DFT results

crystal; symmetry; system; theory; remark; result
tetragonal ordered Sr₀.₅Ca₀.₅Te₂; P4/nbm; -; r2SCAN+rVV10; without LO-TO splitting; highest zone-center phonon 204 cm-1
hexagonal KSrBe₂(BO₃)₂F; P6₃/m; -; r²SCAN; without LO-TO splitting; highest zone-center phonon 1270 cm-1
triclinic K₂Zn(NH₂)₄ (potassium tetraamidozincate); P1̄; p-type conduction; r2SCAN + SOC; -; "highest power factor over relaxation time (300 K) 8.9 ×10¹⁰ W/(m K² s); highest power factor over relaxation time (600 K) 13 ×10¹⁰ W/(m K² s); highest power factor over relaxation time (900 K) 13 ×10¹⁰ W/(m K² s)"
IrVO5; C2/c; -; r²SCAN; may be too low, without LO-TO splitting; highest phonon frequency 917 cm-1